Calculated properties

| crystal | system | method | remark | energy of the proposed path's top above the separately adsorbed products [eV] |
|---|---|---|---|---|
| the reaction Co(CO)2* → Co(CO)* + CO* on Al/Co-terminated CoAl(110) precovered with 5.5 AlCl per nm² | 0.91 nm² cell | r²SCAN+rVV10//rev-vdW-DF2 | the same calculation in rev-vdW-DF2 missed its lab check on clean surfaces' barriers; no saddle, as the path falls straight to the products; the slab's lower magnetic state isn't used; the top lies below the separated reactants or products | 0.29 |
| surface reaction SiH2Cl2_ad → SiHCl2_ad + H_ad on Si-terminated NbSi2(10-12) in the presence of 9.1 coadsorbed Cl per nm² | 1.53 nm² surface supercell | rev-vdW-DF2 | this method missed its lab check on clean surfaces' barriers; the surface itself rearranges; the layer rearranges into a higher form than its reference, and a lower one may exist; the layer rearranges into a lower form than its reference; the layer has a lower arrangement that the search missed; counts from the reactant's rearranged layer; the top may be too high, as its layer is in a higher form than the reactant's; the search may have missed a lower arrangement of the layer; may include a further rebuilding of the surface; the barrier may be far too high, as the top wasn't joined to the reactant; no saddle, as the path falls straight to the products | 1.26 |